DFT results

1. gaseous tris(cyclopentadienyl)scandium (ScCp3), Sc atom (bonded to 15 C), in the isolated-molecule limit: r²SCAN+rVV10 min. Sc-C bond distance 2.52 angstrom, largest bonded Sc–C distance 2.65 angstrom